Calculated properties

gas-phase dissociative electron attachment e⁻ + SiEtCl3 → SiEtCl2⁻ + Cl | B2GP-PLYP-D3(BJ)//ωB97X-D3(BJ) (remark: not checked against measurements) | thermochemical threshold energy at 0 K 2.62 eV
the gas-phase dissociative ionization e⁻ + WO2(OH)(OtBu) → WO(OH)(OtBu)⁺ + O + 2 e⁻ | PBE0-D3(BJ)//ωB97X-D3(BJ) (remark: not checked against measurements) | thermochemical threshold energy at 0 K 14.12 eV